First-principles data

* C substituting for Si near the interface of nitrided SiO2 with 4H-SiC(11-20), 6.8 Å into the 4H-SiC from interface 1: HISS (remark: one site in one model; shallow levels aren't counted) stable charge across the gap of 4H-SiC 0.00 e
* C dangling bond (backed by three Si) with added OH near the interface of Al2O3 on 4H-SiC(0001), 1.1 Å into the 4H-SiC from interface 2, the C face, (000-1), of 4H-SiC against Al2O3: r2SCAN (remark: one site in one model; shallow levels aren't counted; a lower structure may be missing; the passivant also bonds to other atoms; its depth differs with its charge) stable charge across the gap of 4H-SiC 0.00 e